DFT results

Crystal  Space group  Functional  Lattice constant a [angstrom]  Unit cell dimension b [angstrom]  Length of lattice vector c [angstrom]
KVW2O8  No. 74  PBE+U  7.332  8.262  10.07